crystal; space group; system; functional; result; expt.
cubic LaAlO3; -; at 9 gigapascals; HSE06@PBE; calculated band gap E_g 5.29 eV; LaAlO3 (perovskite) at ambient pressure: band gap 5.6 eV (d-state bandgap)
NbReS2Te2; Pmn21, No. 31; +2.4% biaxial strain parallel to (001); r²SCAN+D3(BJ); "electronic DOS in a window of about ±0.4 eV centered on the Fermi energy 0.389 states/eV per atom; strain energy 14.21 meV/atom; avg. in-plane stress (+ = tension) 3.948 GPa"; -
KMgSb; P4/nmm, No. 129; -3% (001) biaxial strain, out-of-plane dimension fixed; GGA-PBE; "mean nearest-neighbour (NN) spacing 3.120 angstrom; min. K–1NN distance 3.548 angstrom; d_max from K to its first coordination shell 3.779 angstrom"; -
Y2TaPO8; Cm, No. 8; -; MACE-MPA-0 (machine-learned potential); average volume per atom 11.9 Å³ per atom; -